r2SCAN meta-GGA gives the vacancy-N pair (V_O–N_O) in monoclinic HfO2 (P21/c) (C1-symmetric defect at the 3-fold O site, q = +3) a d(N–O) at the defect of 1.525 Å and a total spin magnetic moment of 0 μ_B.